Calculated properties

crystal & space group & case & functional & remark & result \\
\hline
Ti$_{4}$Pt$_{4}$Ge$_{3}$Si & Cm, no. 8 & neutral Pt antisite on the Ge site (site 1 of 3), 36-atom cell & DFT (PBEsol) & doubtful: the moment doesn't fit the electron count, so bands are partly filled on this k-mesh & net μ$_{spin}$ per cell 0.635 μ_B; maximum spin magnetic moment on a single atom 0.093 μ_B \\
Ba5Cd6 & P-6m2 & - & r2SCAN meta-GGA & - & electronic density of states near the Fermi level (within about 0.4 eV) 0.869 states/eV per atom \\
V$_{2}$TiGa$_{2}$ & P4/mbm, no. 127 & - & HSE06 hybrid DFT & - & average volume per atom 14.5 A^3/atom \\
Fe$_{2}$PtNi$_{5}$ & R3m, no. 160 & Ru substitutional on Fe (next to 6 Fe and 6 Ni), 12.5% Ru & r2SCAN meta-GGA & - & unit-cell edge length a 2.572 Å; length of lattice vector c 49.41 Å; average distance from the impurity site to the 12 nearest atoms 2.557 Å; atomic volume change ΔΩ/Ω$_{0}$ 0.647 % \\
Mg$_{4}$Pt$_{5}$Al & P4/mmm, no. 123 & neutral Mg antisite on the Al site, 40-atom cell & r2SCAN meta-GGA & - & electronic density of states near the Fermi level (within about 0.4 eV) 0.229 states/eV per atom \\
Ta$_{12}$Cr & R$\bar{3}$m, no. 166 & (10$\bar{1}$1) surface plane, 9.2 Å film & HSE06 hybrid DFT & - & theoretical bandgap energy 0.00 eV \\
LiScAuAl & F-43m & - & DFT (PBEsol) & - & elastic tensor component C$_{44}$ 90.34 GPa; ν (Hill average) 0.240; longitudinal sound velocity v$_{l}$ (polycrystalline) 5.081 km s⁻¹; shear sound speed (polycrystalline) 2.972 km s⁻¹; Debye temperature (elastic) 388.4 K \\
Mo$_{3}$VS$_{6}$Se$_{2}$ & Pm, no. 6 & neutral Se-site vacancy (next to 1 Mo and 2 V), 24-atom cell, from the pure elements & PET-OMAD-S (machine-learned potential) & doubtful: it includes the strain energy of another functional's geometry & formation enthalpy 2.33 eV \\